Computed values

With r2SCAN+rVV10 with HSE06 band edges, we obtain for a H-for-S substitution (H_{S}) in 2H-WS2 a trap level Et − Ev (0/+) of 0.34 eV, a trap depth Ec − Et (0/+) of 1.24 eV, a trap level Et − Ev (−/0) of 1.01 eV and a trap depth Ec − Et (−/0) of 0.56 eV.
With r2SCAN with HSE06 band edges, we obtain for a H interstitial (H_{i}) in In2O(PO4) in No. 2 (in the growth that favours it most) (remark: further charges may be stable) a formation energy at the VBM for charge state +1 of -0.93 eV and a formation energy at the VBM for charge state -1 of 5.29 eV.